Calculated properties

N12 predicts that P substituting for Bi in CaMg2AsBi (P3m1) (1 in 9) has a computed width of the largest electronic gap close to EF of 0.386 eV and a computed ε(lowest unoccupied) − ε(highest occupied) of 0.386 eV.